First-principles data

Task: estimate the r²SCAN+U result for the (110) face of Sr2FeNbO6 (strontium iron niobate) (space group Fm-3m, cubic) (top layer a half layer of O, then Sr2FeNbO2, from the bulk band edges).
Answer: ionization potential 6.62 eV

Task: estimate the HSE06 hybrid DFT result for the (011) face of potassium terbium copper sulfide (KTb2CuS4) (space group Cmcm, orthorhombic) (top layer Cu, then S and S, from the bulk band edges) (remark: 4f levels left out).
Answer: ionization potential 5.62 eV

Q: What does r2SCAN meta-GGA give for the (10-10) face of YSc2Mg6 intermetallic (space group P6/mmm, hexagonal) (top layer ScMg2, then YMg2)?
A: The isotropic surface stress f (tensile positive) is 0.6 N/m.

Task: estimate the r2SCAN meta-GGA result for the (101) face of cesium strontium niobium oxide (CsSr2Nb3O10) (space group P4/mmm, tetragonal) (top layer a half layer of O, then O and Sr).
Answer: E_surf 0.82 J/m^2

Task: estimate the r²SCAN with HSE06 band edges result for a missing Ga atom in GaN (gallium nitride).
Answer: 0–0 transition energy for electron capture starting from charge state 0 1.67 eV, Franck–Condon relaxation energy on electron trapping by the 0 charge state 0.37 eV, average phonon energy ⟨ħω⟩ for electron trapping at a defect of charge 0 51 meV, lower bound on the Huang–Rhys factor S for electron capture in charge state 0 7.3, classical energy barrier to non-radiative electron capture by the defect in charge state 0 1.12 eV and peak photon energy emitted if electron capture by the 0 charge state is radiative 1.29 eV

Task: estimate the r2SCAN meta-GGA result for a neutral missing O atom in barium strontium bismuth oxide (Ba3SrBiO6) (space group R-3, rhombohedral) (18f (0.02, 0.19, 0.38), under oxygen-rich growth conditions).
Answer: net moment change 0.0 Bohr magnetons

Task: estimate the r²SCAN+rVV10 result for GaAlF4 (space group C2/m).
Answer: minimum Al–F interatomic distance 1.78 Å and minimum Ga–F interatomic distance 2.18 Å

Task: estimate the r²SCAN+rVV10 result for PdAsTe4 (space group P2/m, monoclinic).
Answer: single-layer thickness (outermost atoms, center to center) 3.33 Å, repeat distance per layer in the bulk 6.09 Å and shortest interatomic distance between layers 3.42 Å

Task: estimate the r²SCAN+U result for a random alloy of V2.5Ti1.5O7 (space group P1, triclinic).
Answer: mixing energy per atom (ΔE_mix) -42.6 meV/atom, symmetric Margules parameter W -0.500 eV per shared site, net spin magnetic moment per atom 0.41 Bohr magnetons per atom, volumetric mass density 4.51 g/cm^3 and departure of the cell volume from Vegard's law (positive if larger) 0.2 %

Task: estimate the r2SCAN meta-GGA result for a neutral missing Zr atom in zirconium copper germanide (Zr3Cu4Ge2) (space group P-62m, hexagonal) (zirconium chemical potential at its upper limit).
Answer: defect formation energy 3.09 eV

Task: estimate the r²SCAN+U result for the (001) face of zinc iron aluminum oxide (ZnFeAlO4) (space group Imma, orthorhombic) (top layer a half layer of Al2O4, then Zn).
Answer: atom-projected moment m of the Fe atoms closest to the surface 3.90 Bohr magnetons

Task: estimate the HSE06 hybrid DFT result for a vacancy–F defect pair (V_Ge–F_O) in quartz-type germania (remark: F_O–v_Ge can rearrange into a lower defect).
Answer: metastable (−/2−) level relative to the valence band maximum 4.68 eV and metastable (−/2−) level's depth below the conduction band minimum 0.79 eV